Simulation summary

amorphous HfO₂ bearing 6.7 fluorine atoms per square nanometer, surface Hf atom (bonded to 4 O and F, and to 2 F of the adsorbate; 3.3 Å below the adsorbate-free surface's top heavy atom) beside reacted NF3 (split into NO (with O from the slab, with no bond to the surface) and 3 × F (on Hf)), coverage 0.84 per nm² / PBEsol ΔSCF on r2SCAN+rVV10 geometries (remark: its lab check passed, but had no case like this; one small patch, and a learned potential made the glass; the surface is metastable, as it has a lower form; other products may be lower; less sure for a transition metal in a compound) / EB(Hf 4f7/2) − EB(substrate Hf 4f7/2) 0.36 eV